Simulation summary

[DD-PBE0 on HSE06 geometries] baddeleyite-type HfO2, Ba(Hf)-S(O) complex, charge -1, spin 1/2, on the O site with 3 Hf at a mean 2.08 Å, about C1 symmetry, nucleus: Ba with 6 O at 2.36 to 2.61 Å and 1 S at 2.97 Å, part of the defect, 2.97 Å from the atom with the most spin (remark: this charge is never the stable one): quadrupole coupling eQVzz/h of ¹³⁷Ba = 106 MHz, net spin on the atom (in its Voronoi cell) = 0.025 electrons